Simulation summary

tetragonal LaCr2Si2 (I4/mmm) by PBEsol (remark: not the ground state) => mass density 5.712 g/cm3, avg. NN distance rNN 2.565 angstrom, lattice parameter a 4.109 angstrom, cell parameter along the c axis 10.30 angstrom, average nearest-neighbor distance at the 16-coordinate La site 3.242 angstrom
tetragonal Sn4PbTe5 (I4/m) by PBEsol => mass density 6.991 g/cm3, avg. NN distance rNN 3.131 angstrom, lattice parameter a 9.973 angstrom, cell parameter along the c axis 6.304 angstrom, average nearest-neighbor distance at the 6-coordinate Pb site 3.185 angstrom
trigonal RuCo2NiGe2 (P3m1) by PBEsol => mass density 9.873 g/cm3, avg. NN distance rNN 2.408 angstrom, lattice parameter a 4.049 angstrom, cell parameter along the c axis 5.011 angstrom, average nearest-neighbor distance at the 14-coordinate Ge site 2.669 angstrom
trigonal MnP2Se2 (P-3m1) by rev-vdW-DF2 => mass density 4.644 g/cm3, avg. NN distance rNN 2.297 angstrom, lattice parameter a 3.102 angstrom, cell parameter along the c axis 11.79 angstrom, mean distance between the P site and its first-shell neighbors 2.132 angstrom
tetragonal U2RhCd8 (P4/mmm) by PBEsol => mass density 10.19 g/cm3, avg. NN distance rNN 2.727 angstrom, lattice parameter a 5.381 angstrom, cell parameter along the c axis 8.321 angstrom, mean distance between the Cd site and its first-shell neighbors 3.190 angstrom
orthorhombic Au3Cu3Ga2 (Pmmm) by r2SCAN => mass density 13.01 g/cm3, avg. NN distance rNN 2.691 angstrom, lattice parameter a 3.947 angstrom, unit-cell parameter b 3.981 angstrom, cell parameter along the c axis 7.479 angstrom, average nearest-neighbor distance at the 12-coordinate Au site 2.764 angstrom
orthorhombic HgPb3Se2Te2 (Cmmm) by r2SCAN => mass density 8.292 g/cm3, avg. NN distance rNN 3.037 angstrom, lattice parameter a 8.735 angstrom, unit-cell parameter b 13.01 angstrom, cell parameter along the c axis 4.353 angstrom, average nearest-neighbor distance at the 6-coordinate Hg site 3.113 angstrom
tetragonal FeNi4Cd3 (P4/mmm) by PBEsol => mass density 9.526 g/cm3, avg. NN distance rNN 2.580 angstrom, lattice parameter a 2.882 angstrom, average nearest-neighbor distance at the 12-coordinate Cd site 2.758 angstrom
triclinic CrWO4 (P-1) by r2SCAN => mass density 7.928 g/cm3, avg. NN distance rNN 1.923 angstrom, lattice parameter a 4.607 angstrom, unit-cell parameter b 4.966 angstrom, cell parameter along the c axis 5.500 angstrom, average nearest-neighbor distance at the 4-coordinate Cr site 1.968 angstrom
orthorhombic Zr2C3 (Cmcm) by r2SCAN => mass density 6.105 g/cm3, avg. NN distance rNN 1.950 angstrom, lattice parameter a 3.200 angstrom, unit-cell parameter b 22.09 angstrom, cell parameter along the c axis 3.363 angstrom, mean distance between the C site and its first-shell neighbors 1.986 angstrom
K3RhO4 (I4/mmm) by r2SCAN => mass density 3.396 g/cm3, avg. NN distance rNN 2.197 angstrom, lattice parameter a 6.304 angstrom, cell parameter along the c axis 6.993 angstrom, mean distance between the K site and its first-shell neighbors 2.807 angstrom
tetragonal Pt2Ni2Ru3Rh (I4mm) by r2SCAN => mass density 14.29 g/cm3, avg. NN distance rNN 2.598 angstrom, lattice parameter a 3.797 angstrom, cell parameter along the c axis 14.73 angstrom, average nearest-neighbor distance at the 12-coordinate Rh site 2.628 angstrom